DFT results

optB86b-vdW run on antiparallel AbbA BaaB stacking of bilayer GaSe-prototype AlS, site order: bottom to top, uppercase = anion (remark: not checked against measurements) finished: interlayer spacing between the facing atomic planes = 3.199 Å, interlayer shear mode of rigid layers = 19.6 cm-1, interlayer breathing mode of rigid layers = 41.3 cm-1
rev-vdW-DF2 run on a bilayer of PtSSe (S-Pt-Se from the bottom) on PtS2 in AbC AbC stacking, sites lettered from the bottom, anions in capitals, strained to a common lattice (remark: not checked against measurements; sensitive to the choice of valence shells) finished: interlayer spacing between the facing atomic planes = 2.427 Å